At the HSE06 level, ZnAu2SiTe4 (#121) shows a calculated least direct gap of 0.25 eV and a calculated band gap with spin-orbit coupling of 0.00 eV. According to HSE06, CdCr2(P2O7)2 (#2) has a calculated least direct gap of 4.48 eV.